r²SCAN run on Ca3Ce2ZrN6 [C2/m], at 600 K finished: median mean free path Λ of thermal energy carriers = 19 nm, median v_g (heat carriers) = 3.8 km s⁻¹, median relaxation time of heat-carrying phonons = 4.4 ps
r²SCAN run on NaGaSi2O6 clinopyroxene, T = 600 K finished: median mean free path Λ of thermal energy carriers = 9.7 nm, median v_g (heat carriers) = 3.9 km s⁻¹, median relaxation time of heat-carrying phonons = 2.5 ps
r²SCAN run on BaSi2B2O8 [Pnma], at 300 K finished: median mean free path Λ of thermal energy carriers = 42 nm, median v_g (heat carriers) = 3.1 km s⁻¹, median relaxation time of heat-carrying phonons = 13 ps
r²SCAN run on FeSi-type OsSi [P213], at 300 K finished: median mean free path Λ of thermal energy carriers = 50 nm, median v_g (heat carriers) = 2.5 km s⁻¹, median relaxation time of heat-carrying phonons = 19 ps
r2SCAN+rVV10 run on monoclinic Sn(NH2)2F2 [C2/m], T = 300 K finished: median mean free path Λ of thermal energy carriers = 21 nm, median v_g (heat carriers) = 4.1 km s⁻¹, median relaxation time of heat-carrying phonons = 5.5 ps
r2SCAN+rVV10 run on Ce3Pt3Bi4 [I-43d], at 300 K finished: median mean free path Λ of thermal energy carriers = 44 nm, median v_g (heat carriers) = 1.6 km s⁻¹, median relaxation time of heat-carrying phonons = 19 ps
r²SCAN run on monoclinic gadolinium niobate, T = 300 K finished: median mean free path Λ of thermal energy carriers = 19 nm, median v_g (heat carriers) = 2.9 km s⁻¹, median relaxation time of heat-carrying phonons = 5.7 ps
r2SCAN+rVV10 run on α-germanium monotelluride [R3m], T = 300 K finished: median mean free path Λ of thermal energy carriers = 14 nm, median v_g (heat carriers) = 1.7 km s⁻¹, median relaxation time of heat-carrying phonons = 7.8 ps
r²SCAN run on monoclinic SnWO4 (stannous tungstate) [P21/c], T = 300 K finished: median mean free path Λ of thermal energy carriers = 18 nm, median v_g (heat carriers) = 1.8 km s⁻¹, median relaxation time of heat-carrying phonons = 9.4 ps
r2SCAN+U run on monoclinic NbV3O8 [Cm], T = 600 K finished: median mean free path Λ of thermal energy carriers = 14 nm, median v_g (heat carriers) = 3.5 km s⁻¹, median relaxation time of heat-carrying phonons = 3.6 ps
r²SCAN run on AuIn3O6 [P-1], at 600 K finished: median mean free path Λ of thermal energy carriers = 20 nm, median v_g (heat carriers) = 2.9 km s⁻¹, median relaxation time of heat-carrying phonons = 5.6 ps
r²SCAN run on monoclinic LiBaBS3 [P21/c], T = 300 K finished: median mean free path Λ of thermal energy carriers = 14 nm, median v_g (heat carriers) = 2.3 km s⁻¹, median relaxation time of heat-carrying phonons = 5.4 ps